compound  space group  case  theory  remark  result
tetragonal ordered Mg₀.₅Cd₀.₅Se  #115  -  PBEsol  -  computed lowest direct bandgap 1.328 eV
PtNiCuAl3  P3m1  -  PBEsol  -  density of states within about 0.2 eV of the Fermi energy 0.248 states/eV per atom; Hill shear modulus 59.96 GPa; Young's modulus E in the Hill approximation 160.7 GPa; C11 279.5 GPa; C12 124.7 GPa; C13 98.83 GPa
rhombohedral BaCl₆Rh  #166  -  AM05  doubtful: it includes the strain energy of another functional's geometry  heat of formation -1.17 eV per atom
trigonal CGeSi  #156  under 3 GPa pressure  r²SCAN  -  cell parameter a 3.310 Å; length of lattice vector c 8.649 Å; ρ 4.561 g cm⁻³; ⟨dNN⟩ 1.952 Å; shortest Si–X distance (X in the first shell) 1.888 Å; maximum first-shell bond length around silicon 1.990 Å
Ta2PtAl3  P63/mmc  on the lattice of Ta2NiAl3  rev-vdW-DF2  -  density of states within about 0.4 eV of the Fermi energy 0.356 states/eV per atom
rhombohedral Al₃Hf₂Ni  #166  -  HSE06  doubtful: it includes the strain energy of another functional's geometry  heat of formation -0.56 eV per atom
rhombohedral Ta₃W₂  #166  -  r²SCAN  -  cell parameter a 4.567 Å; length of lattice vector c 14.18 Å; ρ 17.72 g cm⁻³; ⟨dNN⟩ 2.768 Å
tetragonal CuPt₂Si  #123  -  PBEsol  -  bulk elastic modulus 210 GPa
orthorhombic AlTiZn  #71  -  PET-OMAD-S (machine-learned potential)  -  bulk elastic modulus 109 GPa
orthorhombic Al₂Ru  #70  biaxially strained by +1% in the (100) plane  r²SCAN  without LO-TO splitting  maximum zone-center phonon frequency (no LO-TO splitting) 468 1/cm
orthorhombic Mo₄NbRu  #35  -  PBEsol+SOC  -  magnetization M 0.07 μ_B/atom
rhombohedral As₄HgSc₄Se  #160  uniaxial [112̄0] strain of +3%  PBEsol  -  energy relative to the unstrained structure 1.041 meV/atom; applied uniaxial stress (σ > 0 for tension) 0.308 GPa